Computed values

r²SCAN predicts that Li2Pd2Zn in I4/mmm, tetragonal has a density of 6.82 g/cm³, an energy above competing phases of 42 meV/atom, a cohesive energy of 3.02 eV/atom and a states at Fermi level of 0.23 per eV per atom. r²SCAN gives W3Ir29 in Pm-3m, cubic (nonmagnetic calculation) a density of 22.21 g/cm³, a cohesive energy of 7.31 eV/atom and a states at Fermi level of 0.77 per eV per atom. r²SCAN gives CoNiBeSi in F-43m, cubic a density of 6.61 g/cm³, an energy above competing phases of 8 meV/atom, a cohesive energy of 4.96 eV/atom and a states at Fermi level of 0.21 per eV per atom. r²SCAN predicts that Ru6PdPt6Au8 in C2/m has a density of 17.55 g/cm³, an energy above competing phases of 47 meV/atom, a cohesive energy of 4.91 eV/atom and a states at Fermi level of 0.79 per eV per atom. r²SCAN predicts that RbHf7N8 in P-6m2 has a density of 11.91 g/cm³, an energy above competing phases of 28 meV/atom, a cohesive energy of 6.98 eV/atom and a states at Fermi level of 0.15 per eV per atom. r²SCAN predicts that HfSnO4 in Amm2 has a density of 8.10 g/cm³ and a cohesive energy of 6.31 eV/atom. r²SCAN predicts that CaAlCrO4 in P-1, triclinic has a density of 4.02 g/cm³, an energy above competing phases of 22 meV/atom and a cohesive energy of 5.94 eV/atom. r²SCAN gives Rh5AgSn2 in I41/amd, tetragonal a density of 11.48 g/cm³, a cohesive energy of 4.81 eV/atom and a states at Fermi level of 0.593 per eV per atom. r²SCAN gives W24Mo3TcGeAs in P4mm, tetragonal a density of 17.34 g/cm³, a cohesive energy of 7.37 eV/atom and a states at Fermi level of 0.413 per eV per atom. PBEsol predicts that Mg3Pd6Ga2Sb in I4/mmm has a density of 8.43 g/cm³ and a states at Fermi level of 0.41 per eV per atom. r2SCAN+rVV10 predicts that LiCu4Mg9BeAl5Te20 in I-4, tetragonal has a density of 4.44 g/cm³, an energy above competing phases of 22 meV/atom and a cohesive energy of 3.39 eV/atom. r²SCAN gives Na2BeSiSe4 in I-42m, tetragonal a density of 3.86 g/cm³ and a cohesive energy of 3.54 eV/atom. LDA gives ZrAuIn in F-43m, cubic a density of 10.37 g/cm³ and an energy above competing phases of -26 meV/atom. r²SCAN gives GdHf6NbO16 in P1 a density of 9.26 g/cm³, an energy above competing phases of 43 meV/atom and a cohesive energy of 7.58 eV/atom. r2SCAN+rVV10 predicts that GdSb8(BF3)2(BF4)5F38 in Cm, monoclinic has a density of 3.70 g/cm³, an energy above competing phases of 49 meV/atom and a cohesive energy of 4.30 eV/atom. r²SCAN gives Li2Al2VO5 in P-1, triclinic a density of 3.92 g/cm³, an energy above competing phases of 52 meV/atom and a cohesive energy of 5.70 eV/atom. r2SCAN+U+rVV10 gives MoSiO5 in Pnma a density of 3.79 g/cm³ and an energy above competing phases of 66 meV/atom. r²SCAN predicts that SrMgZn2(NH2)3F5 in P1, triclinic has a density of 2.81 g/cm³, an energy above competing phases of 140 meV/atom and a cohesive energy of 3.82 eV/atom. r²SCAN predicts that CsPt2Si2 in I4/mmm, tetragonal has a density of 7.70 g/cm³, an energy above competing phases of 85 meV/atom, a cohesive energy of 4.81 eV/atom and a states at Fermi level of 0.52 per eV per atom. r2SCAN+rVV10 predicts that ScGeTe in P4/nmm, tetragonal has a density of 6.18 g/cm³, an energy above competing phases of 113 meV/atom, a cohesive energy of 4.49 eV/atom and a states at Fermi level of 0.47 per eV per atom. r²SCAN predicts that Sc2Ti6N7 in Fm-3m has a density of 4.97 g/cm³, an energy above competing phases of 35 meV/atom, a cohesive energy of 6.55 eV/atom and a states at Fermi level of 0.40 per eV per atom. r²SCAN gives MgAl2SnN4 in Pc, monoclinic a density of 4.39 g/cm³, an energy above competing phases of 9 meV/atom and a cohesive energy of 4.97 eV/atom. r²SCAN gives Zn2GaAsS2 in Imm2 a density of 4.55 g/cm³, an energy above competing phases of 24 meV/atom and a cohesive energy of 3.21 eV/atom. r²SCAN predicts that Cu3PSe2S2 in Pmn21, orthorhombic has a density of 4.92 g/cm³, an energy above competing phases of -3 meV/atom and a cohesive energy of 3.55 eV/atom.